- orthorhombic Ba₃PdO (001) in #62: r2SCAN+rVV10 work function 2.47 eV
- trigonal Pt₂In₃ (0001) in #164: DFT-PBE work function 4.06 eV
- orthorhombic NiO₂ (101) in #58, no spin: DFT-r2SCAN work function 7.07 eV
- orthorhombic YScGe₂ (001) in #59: DFT-r2SCAN work function 2.52 eV
- Ra2PdAu in P21/m, (001) surface: DFT-r2SCAN work function 1.89 eV
- B2 PdBe (110): DFT-PBE work function 5.02 eV
- ZrCuAu2 in Fm-3m, (211) surface: DFT-r2SCAN work function 4.25 eV
- cubic LuPt (211) in #221: r2SCAN+rVV10 work function 3.44 eV
- La4Ru3Al5 in Amm2, (010) surface: DFT-r2SCAN work function 3.17 eV
- tetragonal BaIr₂Sn₂ (100) in #129: DFT-PBE work function 3.62 eV
- tetragonal TiGeSb (112) in #129: DFT-r2SCAN work function 4.53 eV
- perovskite-type LaRh₃B (110): r2SCAN+rVV10 work function 3.43 eV
- cubic Ba₃NPo (110) in #221: r2SCAN+rVV10 work function 2.49 eV
- tetragonal ThGa₂ (110) in #141: DFT-PBE work function 3.72 eV
- AlB2-type TiB₂ (101̄1) in #191: DFT-r2SCAN work function 4.52 eV; vs experimental value: TiB2 (P6/mmm): work function = 4.1 eV (298 K)
- orthorhombic KNb₂S₄ (010) in #25: DFT-r2SCAN work function 1.13 eV
- CaZnSi in P63/mmc, (0001) surface: DFT-r2SCAN work function 1.55 eV
- tetragonal VMn (100) in #129, no spin: DFT-PBE work function 3.98 eV
- tetragonal TbTc₂Si₂ (001) in #139: DFT-r2SCAN work function 2.70 eV
- orthorhombic TbNiSi₂ (131) in #63, no spin: DFT-r2SCAN work function 4.04 eV
- cubic LuRu (111) in #221: DFT-PBE work function 3.69 eV
- tetragonal La₃YSb₂ (001) in #115: r2SCAN+rVV10 work function 2.36 eV
- Ba3Ir2Ga in P63/mmc, (10-10) surface: DFT-r2SCAN work function 1.90 eV
- Zr2AlN in P63/mmc, (10-10) surface: r2SCAN+rVV10 work function 4.07 eV